Computed values

crystal	system	functional	remark	result
(-111)-oriented monoclinic ZrO2 after surface hydroxylation (4.5 × 10¹⁴ OH/cm² in bridging sites)	C atom (bonded to 2 H, O and C; one of 4 alike) of intact adsorbed Si(OEt)4, coverage 0.75 × 10¹⁴ cm⁻²	HSE06 ΔSCF on r2SCAN+rVV10 geometries	not checked against measurements; a bond of the surface opens	C 1s core-level shift (CLS) vs. gas-phase TEOS C bonded to 2 H, O and C -0.56 eV
beta-Si3N4 (0001) surface bearing 6.0 NH2 and 6.0 NH per nm²	etch step (*N)2(*NH)Si(NH2) + HF(g) + HF(g) → (*N)2(*NH)SiF + HF(g) + NH3(g) (HF replacing NH2, with a second HF as the proton's relay), 1.50 nm² surface cell	r2SCAN+rVV10	a proton is already shared or passed in the adsorbed state	zero-point-energy correction to the reactant co-adsorption energy before reaction 0.20 eV
O2 adsorbed on H-terminated Ge(110), with one H on each top Ge atom	0.74 intact molecules per nm²	r2SCAN+rVV10	at best metastable, as a reacted form is lower in r2SCAN+rVV10	sum of the net atomic Bader charges over the adsorbate -0.02 e; VL shift upon adsorption 0.00 eV; modulus of the adsorbate's Hirshfeld-projected spin magnetic moment 1.98 Bohr magnetons
the aqueous equilibrium [Zr(C2H5NO2)(OH)2(H2O)4]²⁺ ⇌ [Zr(C2H4NO2)(OH)2(H2O)3]⁺ + H2O + H⁺	ligand, in any protonation state: glycinate	PBE0-D3(BJ)/SMD//B3LYP-D4 with 12 explicit outer waters	the same calculation in ωB97M-V/SMD missed its lab check; the method's mean absolute error on like measurements is 2.2 log units	acid dissociation exponent at 25 °C -4.8
m-HfO2	nearest-neighbor La_Hf–H_i pair, most stable geometry for each charge state	hybrid DFT (HSE06)	the supercell may bias an open shell's anisotropy; not checked against measurements	ε(+1/0) − E_VBM at ΔV/V = -1.5% (hydrostatic) 0.521 eV; ε(+1/0) − E_VBM at ΔV/V = +1.5% (hydrostatic) 0.515 eV; (+1/0) charge transition level above the VBM at -2% biaxial strain in the (001) plane 0.655 eV; (+1/0) charge transition level above the VBM at +2% biaxial strain in the (001) plane 0.417 eV; ε(+1/0) − E_VBM under [100] uniaxial stress at -1% strain 0.582 eV; ε(+1/0) − E_VBM under [100] uniaxial stress at +1% strain 0.439 eV
amorphous Al2O3/amorphous InGaZn4O7 heterostructure	O atom (bonded to 2 Al at 1.75 to 1.84 Å and 2 Zn at 2.01 to 2.12 Å; 0.1 Å into the amorphous Al2O3 from the interface) in a stack	HSE06 ΔSCF	atoms' shifts narrowly missed their lab check; one small model of the interface	ΔE_B(O 1s) referenced to the average line position inside the a-Al2O3 layer -0.05 eV
H-passivated AlN(0001) (2×2) surface with N adatoms	reaction H(g) + H* → H2(g) (abstraction by a radical) at a surface N adatom, 1.00 nm² surface cell	rev-vdW-DF2//r2SCAN+rVV10	not checked against measurements	adsorption energy before reaction, E(adsorbed) − E(separated) -0.05 eV; reaction energy after desorption of the gaseous product, relative to the separated reactants 0.32 eV; reaction energy to the adsorbed product state, referenced to the separated reactants, before desorption 0.27 eV; ΔE_des of the gaseous product 0.06 eV
gas-phase abstraction Pt(MeCp)(CH3)3 + Br → Pt(MeCp)(CH2)(CH3)2 + HBr	-	PW6B95-D3(BJ)//ωB97X-D3(BJ)	the same calculation in ωB97M-V missed its lab check on transition metals' reaction enthalpies	enthalpy change from reactants to products at 298 K 51.7 kJ/mol
amorphous In-Ga oxide (In:Ga = 2:1)	In atom (bonded to 6 O; 3.37 Å from the defect) at an O vacancy (charge +2; the missing O was bonded to 2 In and 1 Ga; nearest metals Ga at 2.0 Å, In at 2.0 Å, In at 2.5 Å, In at 3.4 Å and In at 3.4 Å)	HSE06 on r2SCAN geometries	such values missed their lab check, which had only other elements; a learned potential made the glass	¹¹⁵In nuclear quadrupole coupling constant (C_Q) 113 MHz
the reaction CNH2* → CNH* + H* on Co/Si-terminated CoSi2(110)	-	harmonic transition-state theory on r2SCAN+rVV10//rev-vdW-DF2	the same calculation in rev-vdW-DF2 missed its lab check on barriers	log₁₀ of the forward rate constant k_f (s⁻¹) at 200 °C 4.1; log₁₀ of the forward rate constant k_f (s⁻¹) at 300 °C 5.6; log₁₀ of the forward rate constant k_f (s⁻¹) at 400 °C 6.7; log10 of the reverse rate constant in s⁻¹ at 300 °C, per site at unit coverages 4.6
N on O's site near the interface of amorphous Al2O3 on β-Ga2O3(-201)	5.9 Å from interface 1 on the β-Ga2O3 side	hybrid DFT (HSE06)	one site in one model; shallow levels aren't counted	preferred charge state for Fermi level at VBM (β-Ga2O3) 1 e; lowest-formation-energy charge state, E_F at CBM of β-Ga2O3 -1 e
MgO	nearest-neighbor B_Mg–N_O pair, charge -1, spin 1/2, about Cs symmetry, nucleus: N with 1 B at 1.42 Å and 5 Mg at 2.09 to 2.21 Å, part of the defect, 1.42 Å from the atom with the most spin	hybrid DFT (HSE06)	this charge is never the stable one	p-orbital spin population in the atom's PAW sphere 0.025 electrons
O-vacancy defect in a-In-Ga-Mg-O of metal composition In:Ga:Mg = 1:1:1 (atomic)	E_F = E_CBM, μ = ½E(O2)	DD-PBE0	a learned potential made the glass; not checked against measurements; at some sites another trap is over 1 eV lower	SD of E_form over sites (charge state 0) 0.47 eV
(2×1)-reconstructed Si0.5Ge0.5(100) with each dimer atom capped by a single H	Cl atom (in Cl3Si; bonded to Si; one of 3 alike) of the adsorbed product of the step Si-H* + SiCl4 → Si-SiCl3* + HCl, coverage 0.82 × 10¹⁴ cm⁻²	r2SCAN ΔSCF on r2SCAN+rVV10 geometries	its lab check passed, but had no case like this; one random arrangement of the alloy; the product may have lower forms	E_B(Cl 2p3/2) (adsorbate-free surface E_vac = 0, calibrated to one experimental line) 204.41 eV
Co_Al at the coincidence-site-lattice interface between Al-terminated θ-CuAl2(001) and N-terminated WC-type TaN(0001)	substitutional at the Al site under greatest compression, 1.08 nm² per solute, 3:15 supercell matching, rotation 15°, in-plane strain in TaN of 0.1% and -3.7%	DFT (r2SCAN)	not checked against measurements; an idealized interface, with no sites tried inside the TaN	segregation energy from substitutional solution in the CuAl2 bulk (negative when the solute is bound) 0.73 eV
zinc-blende ZnS(110), with one H2S for each top Zn, a third of them split into SH and H	O atom (in HO2; bonded to H and O; donating an H bond to S) of reacted O3 (split into HO2 (with H from the slab, on S) and HOS (with SH from the slab, on Zn)), coverage 0.82 per nm²	r2SCAN ΔSCF on r2SCAN+rVV10 geometries	not checked against measurements; the surface is metastable, as it has a lower form; other products may be lower	initial-state part of the O 1s shift (relative to O bonded to 2 O in gaseous O3) -6.32 eV
amorphous In-Zn oxide (In:Zn = 2:1)	O atom (bonded to 3 In and 1 Zn; 3.77 Å from the defect) at an O vacancy (charge 0; the missing O was bonded to 3 In and 1 Zn; nearest metals In at 2.0 Å, In at 2.1 Å, In at 2.5 Å, Zn at 2.8 Å and In at 3.0 Å)	DFT (r2SCAN)	not checked against measurements; a learned potential made the glass; it may ionize in a larger cell; with the core hole its sign may differ	initial-state contribution to the O 1s binding energy shift from the average over O atoms in the defect-free film 0.16 eV; initial-state oxygen 1s core-electron binding energy minus that of the same atom without the defect 0.19 eV
amorphous GaZnO_x (Ga/Zn = 1/5)	O atom (bonded to 1 Ga and 3 Zn; 2.80 Å from the defect) at an O vacancy with one H 2.4 Å away (charge -1; as H on metal; the missing O was bonded to 4 Zn; the metals nearest to the vacant site are Zn at 1.6 Å, Zn at 1.6 Å, Zn at 1.8 Å, Zn at 2.3 Å and Zn at 3.2 Å)	LAK on r2SCAN geometries	such values missed their lab check; a learned potential made the glass; the structure isn't a minimum in HSE06; it may ionize in a larger cell; metals trap two of the electrons, and in HSE06 such forms are almost never as stable as charge +1; the sign means little, as η is near 1	¹⁷O quadrupole coupling constant (C_Q) -2.53 MHz
OH-terminated α-cristobalite SiO2(101) with 4.9 single Si-OH groups per nm²	band of the Si-O stretch of O bonded to Hf and Si (mixed with the Hf-O stretch of O bonded to Hf and Si; one mode per cell) at the reacting site after the step Hf-O-H* + HfCl4 → Hf-O-HfCl3* + HCl (earlier: HfCl4 binds at O-H and loses Cl as HCl, then H2O replaces the grafted group's Cl with OH, releasing HCl (three times)), cell area 1.6 nm²	r2SCAN+rVV10	not checked against measurements; the product may have lower forms	IR intensity per cell from the dynamic dipole normal to the surface 310 km/mol
excess Zr atom in non-crystalline Ru72B28	atom relaxed after insertion at the largest voids, unweighted mean over sites	PBEsol on r2SCAN geometries	not checked against measurements; a learned potential made the glass; some hops don't start from their lowest state; other atoms move most in some hops	solution energy at the saddle point of the lowest-barrier hop, relative to bulk Zr 1.30 eV
silicon (amorphous, hydrogenated, 10 at.% H, cell formula H12Si108)	reaction Si-H + NH3 → Si-NH2 + H2 of one molecule with one Si-H bond, at one representative 1.5 Å bond, attacked Si with bond lengths Si–H 1.50 Å and Si–Si 2.35, 2.36 and 2.36 Å, leaving H bonded to 1 Si	transition-state theory on r2SCAN+rVV10	not checked against measurements; a learned potential made the glass; some cells of the glass have a lower form; may be several orders of magnitude too high; the highest of 2 saddles; no tunnelling or back reaction	lg r at 25 °C (reaction frequency r per bond in s⁻¹, gas uptake equilibrated at 1 bar) -20.6
bilayer WSSe along the AbA BcB → AbA CaC sliding path (bottom layer Se-W-S, top layer S-W-Se, read upward)	strain: +2% biaxial, stacking order: bottom → top, anions: uppercase	HSE06-D3(BJ) on r2SCAN+rVV10 geometries	not checked against measurements	electrostatic potential step change (top − bottom, in vacuum) 125.0 mV; half the magnitude of the change in 2D out-of-plane polarization on switching 0.553 pC/m
amorphous indium gallium zinc oxide with an atomic ratio of In:Ga:Zn = 10:1:1	In atom (neighbours O at 2.05, 2.07, 2.08 and 2.13 Å; nearest metal In at 3.19 Å; 2.28 Å from the defect) at an O vacancy (charge +2; the missing O was bonded to 4 In; nearest metals In at 2.3 Å, In at 2.5 Å, In at 2.5 Å, In at 3.1 Å and In at 3.6 Å)	LAK on r2SCAN geometries	such values missed their lab check, which had only other elements; a learned potential made the glass; the sign means little, as η is near 1	¹¹⁵In nuclear quadrupole coupling constant (C_Q) 291 MHz; η (EFG) 0.97
gaseous Te(OiPr)2	name: diisopropoxotellurium	binary-encounter-Bethe (BEB) theory on Hartree-Fock orbitals with an ωB97M-V threshold	this method missed its lab check	peak value of the total electron ionisation cross-section Q_ion 23.0 Å²